Pt3NiTe8 (space group R-3m, #166), lattice fixed to that of Pt3NiSe8
functional: r2SCAN+D3(BJ)
density of states within about 0.4 eV of the Fermi level: 0.448 states/eV per atom

BaPbHgO2I2 (space group Cm, #8)
functional: evGW@r2SCAN
theoretical smallest direct gap: 4.237 eV

C26H10F4S4 (space group P21/c, #14), under an applied pressure of 1 GPa
functional: r2SCAN+D3(BJ)
lattice constant a: 3.676 Å
lattice constant b: 12.19 Å
lattice constant c: 21.04 Å
density: 1.880 g/cm³
mean distance to the nearest neighbour: 1.270 Å
shortest distance from S to its first shell of neighbours: 1.702 Å

CuGe2Bi3 (space group Cc, #9), under an applied pressure of 1 GPa
functional: hybrid DFT (HSE06)
theoretical band gap: 0.00 eV

AgZnGaS3 (space group Cm, #8), ε_biax = -2% in the (001) plane
functional: DFT-LDA
electron effective mass: 0.13 electron masses

CuAsSeTe (space group R-3m, #166)
functional: r2SCAN+D3(BJ)
density: 6.337 g/cm³
mean distance to the nearest neighbour: 2.610 Å
lattice constant a: 3.977 Å
lattice constant c: 39.60 Å
mean distance from the As site to its 3 nearest neighbours: 2.636 Å

Sc3GaN4 (space group P-6m2)
functional: DFT (r2SCAN)
remark: without LO-TO splitting
highest zone-center phonon: 676 cm⁻¹

Al2Cu (space group I4/mmm)
functional: N12-SX
remark: doubtful: it includes the strain energy of another functional's geometry
energy relative to the I4/mcm structure: 46.09 meV/atom

NaPbMnH6 (space group F-43m, #216)
functional: BEEF-vdW
formation energy: 0.14 eV per atom

Sc3Cu4 (space group I4/mmm), +1.6% biaxial strain in the (001) plane
functional: DFT (PBEsol)
magnetic moment: 0.10 μB per atom

Mg3CdHf4Ni6 (space group Pm, #6), lattice fixed to that of Mg3CdHf4Pt6
functional: DFT (r2SCAN)
mean distance to the nearest neighbour: 2.705 Å
mean distance from the Ni site to its first shell of neighbours: 2.888 Å

ZrNb3CrN5 (space group Imm2)
functional: SevenNet-l3i5 (machine-learned potential)
lowest optical phonon at the zone centre (negative if imaginary): -69.24 cm⁻¹